Task: estimate the LDA result for CaIrGaMg in R3m (remark: doubtful: it includes the strain energy of another functional's geometry).
Answer: energy of formation -0.33 eV per atom

Task: estimate the PET-MAD-S 1.6 (machine-learned potential) result for AgGaSn2 in P4/mmm.
Answer: energy of formation 0.17 eV per atom

Task: estimate the r2SCAN+D3(BJ) result for AlBGa2Sb4 in R3m (remark: doubtful: it includes the strain energy of another functional's geometry).
Answer: energy of formation 0.05 eV per atom

Task: estimate the PET-OMAD-S (machine-learned potential) result for CGe6Sn in R3m.
Answer: energy of formation 0.24 eV per atom

Task: estimate the PBEsol result for SnGe4 in Imma.
Answer: energy of formation 0.04 eV per atom

Q: What does AM05 give for Au2BaP4 in I4/mmm?
A: The energy of formation is -0.41 eV per atom.

Q: What does PET-OMAD-S (machine-learned potential) give for ordered Ba0.5Ca0.5LiP in P-3m1?
A: The energy of formation is -0.99 eV per atom.

Q: What does revTPSS give for PbHfO3 in R3c (remark: doubtful: it includes the strain energy of another functional's geometry)?
A: The energy of formation is -2.58 eV per atom.

Task: estimate the LDA result for Al2BaSe2Te2 in Pnc2 (remark: doubtful: it includes the strain energy of another functional's geometry).
Answer: energy of formation -1.05 eV per atom

Task: estimate the r2SCAN result for ordered Sn2.5Si0.5N4 in Pm.
Answer: energy of formation 0.04 eV per atom

Task: estimate the rVV10 result for BIn2NP2 in Cm (remark: doubtful: it includes the strain energy of another functional's geometry).
Answer: energy of formation -0.05 eV per atom

Task: estimate the LDA result for Rb2K2SrCa3Sb4 in Fmm2 (remark: doubtful: it includes the strain energy of another functional's geometry).
Answer: energy of formation -0.81 eV per atom